{"formula": "Si3Ge", "sg": "P-4m2", "xc": "MACE-MPA-0 (machine-learned potential)", "average volume per atom [Å³/atom]": 21}
{"formula": "lithium manganese aluminum fluoride (LiMnAlF6)", "sg": "P321", "xc": "PBE+U", "magnetization M [μB/atom]": 0.6}
{"formula": "WRu intermetallic", "sg": "Fd-3m", "xc": "PBE", "formation enthalpy [eV atom⁻¹]": 0.1}
{"formula": "ordered PbS0.5Se0.5", "sg": "C2/m", "xc": "revPBE", "remark": "doubtful", "harmonic average of the effective mass of holes over crystal directions [m₀]": 0.164}
{"formula": "zirconium nickel silicide (Zr2NiSi4)", "sg": "Cmcm", "xc": "PBE", "average volume per atom [Å³/atom]": 16}
{"formula": "Zn5S4Se", "sg": "R3m", "case": "-1.5% uniaxial strain along [11-20]", "xc": "Stillinger-Weber (force field)", "average volume per atom [Å³/atom]": 20}
{"formula": "zirconium nitride (Zr3N2)", "sg": "R-3c", "xc": "PBEsol", "computed E_gap [eV]": 0.0}
{"formula": "Cs3ClBr2", "sg": "P-6m2", "xc": "PET-MAD-S 1.6 (machine-learned potential)", "compression modulus [GPa]": 12}
{"formula": "scandium indium aluminum nitride (ScInAlN3)", "sg": "P3m1", "xc": "PBE", "computed E_gap [eV]": 1.7}
{"formula": "PbGeSi14", "sg": "P-42m", "case": "+1.6% uniaxial strain along [001]", "xc": "TASK", "computed E_gap [eV]": 0.3}
{"formula": "ordered Sn0.5Ge0.5", "sg": "R-3m", "xc": "r2SCAN", "computed E_gap [eV]": 0.0}
{"formula": "In4Te2SeS", "sg": "Cm", "case": "-0.75% biaxial strain in the (100) plane", "xc": "PET-OMat-S (machine-learned potential)", "average volume per atom [Å³/atom]": 31}
{"formula": "Mg2SbI", "sg": "R3m", "xc": "vdW-DF2", "average volume per atom [Å³/atom]": 40}
{"formula": "yttrium scandium indium nitride (YSc2In3N6)", "sg": "C2", "xc": "LDA", "average electron effective mass [m₀]": 0.20}
{"formula": "SiGe2N4", "sg": "P2_1/m", "case": "+1% biaxial strain in the (010) plane", "xc": "LDA", "average electron effective mass [m₀]": 0.37}
{"formula": "sodium lithium iron fluoride (NaLiFe2F6)", "sg": "Amm2", "case": "+1% uniaxial strain along [100]", "xc": "SevenNet-l3i5 (machine-learned potential)", "remark": "doubtful: it relaxed to a cell whose proportions differ from the given one's by over 8%", "average volume per atom [Å³/atom]": 12}